Computed values

With DFT-r2SCAN, we obtain for Li2Ag8Pb5Mg5S20 (I-4) a density of 4.57 g/cm³, an energy above competing phases of 100 meV/atom and a cohesive energy of 3.34 eV/atom.
Calculations on GaTi<sub>15</sub>O<sub>32</sub> (Pm) with r2SCAN+U yield a density of 3.92 g/cm³ and an energy above competing phases of 34 meV/atom.
Calculations on In11CrW12O48 (Fmmm) with r2SCAN+U yield a density of 8.25 g/cm³ and an energy above competing phases of 3 meV/atom.
Calculations on KCu<sub>2</sub>SiS<sub>4</sub> (Pbcm) with DFT-r2SCAN yield a density of 2.84 g/cm³, an energy above competing phases of 63 meV/atom and a cohesive energy of 3.87 eV/atom.
Calculations on ordered Ga<sub>0.5</sub>Al<sub>0.5</sub>P (I-42d) with DFT-r2SCAN yield a density of 3.23 g/cm³, an energy above competing phases of 4 meV/atom and a cohesive energy of 3.93 eV/atom.
With DFT-r2SCAN, we obtain for Pt8Ag14F (P2/m) a density of 13.70 g/cm³, an energy above competing phases of 35 meV/atom, a cohesive energy of 3.89 eV/atom and a states at Fermi level of 0.34 per eV per atom.
With DFT-r2SCAN, we obtain for Ta<sub>2</sub>NbN<sub>3</sub> (P-6) a density of 12.05 g/cm³, an energy above competing phases of -1 meV/atom, a cohesive energy of 7.44 eV/atom and a states at Fermi level of 0.09 per eV per atom.
Calculations on Cs<sub>2</sub>Ba<sub>3</sub>Mo<sub>3</sub>Re<sub>2</sub>O<sub>20</sub> (I-4) with DFT-r2SCAN yield a density of 4.93 g/cm³, an energy above competing phases of 27 meV/atom and a cohesive energy of 5.66 eV/atom.
With DFT-r2SCAN, we obtain for K<sub>2</sub>Pd<sub>3</sub>HfSe<sub>6</sub> (R-3m) a density of 5.64 g/cm³, an energy above competing phases of 25 meV/atom and a cohesive energy of 3.93 eV/atom.
With DFT-r2SCAN, we obtain for Ti<sub>9</sub>C<sub>8</sub> (R-3) a density of 4.77 g/cm³, an energy above competing phases of -6 meV/atom, a cohesive energy of 7.06 eV/atom and a states at Fermi level of 0.19 per eV per atom.
Calculations on Hf<sub>2</sub>Mo<sub>2</sub>SiO<sub>12</sub> (Pbcn) with DFT-r2SCAN yield a density of 4.32 g/cm³, an energy above competing phases of 29 meV/atom and a cohesive energy of 6.53 eV/atom.
Calculations on HoCoGe2 (Cmcm) with DFT-r2SCAN yield a density of 8.88 g/cm³, an energy above competing phases of 16 meV/atom and a states at Fermi level of 0.41 per eV per atom.
Calculations on TlYTeSe (P6<sub>3</sub>mc) with r2SCAN+rVV10 yield a density of 6.61 g/cm³, an energy above competing phases of 15 meV/atom and a cohesive energy of 4.37 eV/atom.
With r2SCAN+rVV10, we obtain for CsTbTeCl2 (Pnma) a density of 4.79 g/cm³ and an energy above competing phases of 19 meV/atom.
With HSEsol, we obtain for Mg3Cd4Zn8SnSe16 (Pm) a density of 5.07 g/cm³.
Calculations on NaRhSi2O6 (C2/c) with DFT-r2SCAN yield a density of 4.30 g/cm³ and a cohesive energy of 5.64 eV/atom.
With DFT-r2SCAN, we obtain for Sc10C3O8 (P-1) a density of 4.08 g/cm³, an energy above competing phases of 28 meV/atom, a cohesive energy of 6.85 eV/atom and a states at Fermi level of 0.16 per eV per atom.
Calculations on ordered In<sub>0.5</sub>Ga<sub>0.5</sub>HfSe<sub>3</sub> (P3m1) with r2SCAN+rVV10 yield a density of 6.53 g/cm³, an energy above competing phases of 19 meV/atom and a cohesive energy of 4.70 eV/atom.
Calculations on Hf<sub>2</sub>Au<sub>4</sub>N (P-3m1) (spin polarization neglected) with DFT-r2SCAN yield a density of 16.08 g/cm³, a cohesive energy of 5.13 eV/atom and a states at Fermi level of 0.399 per eV per atom.
With DFT-r2SCAN, we obtain for NiPt2InTe2 (P63/mmc) a density of 11.32 g/cm³, an energy above competing phases of 74 meV/atom, a cohesive energy of 4.17 eV/atom and a states at Fermi level of 0.58 per eV per atom.
Calculations on La<sub>2</sub>Hf<sub>3</sub>Nb<sub>2</sub>N<sub>7</sub> (Pm) with DFT-r2SCAN yield a density of 10.15 g/cm³, an energy above competing phases of 67 meV/atom, a cohesive energy of 6.85 eV/atom and a states at Fermi level of 0.33 per eV per atom.
With DFT-r2SCAN, we obtain for AlTiO₃F (No. 84) a density of 3.98 g/cm³, an energy above competing phases of 62 meV/atom and a cohesive energy of 6.33 eV/atom.
Calculations on Ba<sub>5</sub>V<sub>3</sub>O<sub>12</sub>Cl apatite with r2SCAN+U yield a density of 4.71 g/cm³ and an energy above competing phases of -10 meV/atom.
With r2SCAN+rVV10, we obtain for Cu3AuI4 (P-43m) a density of 6.58 g/cm³, an energy above competing phases of 110 meV/atom and a cohesive energy of 2.83 eV/atom.
With r2SCAN+rVV10, we obtain for NaSrCu2ScTiS6 (P21) a density of 3.85 g/cm³, an energy above competing phases of 18 meV/atom and a cohesive energy of 4.79 eV/atom.
Calculations on ordered CaGa<sub>1.875</sub>Al<sub>0.125</sub>O<sub>4</sub> (Pm) with DFT-r2SCAN yield a density of 5.53 g/cm³, an energy above competing phases of 11 meV/atom and a cohesive energy of 5.25 eV/atom.
With r2SCAN+rVV10, we obtain for ZrTe<sub>2</sub> (P6<sub>3</sub>mc) a density of 6.13 g/cm³, an energy above competing phases of -68 meV/atom, a cohesive energy of 4.72 eV/atom and a states at Fermi level of 0.20 per eV per atom. Measurements on ZrTe2 (P-3m1) find a density of 6.38 g/cm³ and a cohesive energy of 4.58 eV per atom (heats of formation).
With r2SCAN+rVV10, we obtain for AgCd30CmTe24S8 (Cm) a density of 5.74 g/cm³, an energy above competing phases of 48 meV/atom and a cohesive energy of 2.64 eV/atom.
Calculations on BiCu<sub>2</sub>SbS<sub>4</sub> (Cm) with r2SCAN+D4 yield a density of 5.71 g/cm³ and an energy above competing phases of 50 meV/atom.
Calculations on Ba3Ag8 (Immm) with DFT-r2SCAN yield a density of 6.93 g/cm³, an energy above competing phases of 21 meV/atom, a cohesive energy of 2.86 eV/atom and a states at Fermi level of 0.39 per eV per atom.
With r2SCAN+rVV10, we obtain for NbSbS<sub>4</sub> (Cmm2) a density of 3.67 g/cm³, an energy above competing phases of 215 meV/atom and a cohesive energy of 4.19 eV/atom.
Calculations on ordered Ta<sub>2</sub>W<sub>9</sub>As<sub>0.5</sub>P<sub>0.5</sub> (P4mm) with DFT-PBEsol yield a density of 18.14 g/cm³, an energy above competing phases of 84 meV/atom and a states at Fermi level of 0.33 per eV per atom.